Computed values

amorphous In-Ga-O with In:Ga = 1:5, O atom (bonded to 1 In and 2 Ga at 1.82 to 2.14 Å) (the lower in coupling of 2 such), pristine structure from quench run 4 by r2SCAN meta-GGA (remark: such values missed their lab check; a learned potential made the glass) -> ¹⁷O QCC (C_Q) 4.45 MHz, quadrupole asymmetry parameter η 0.40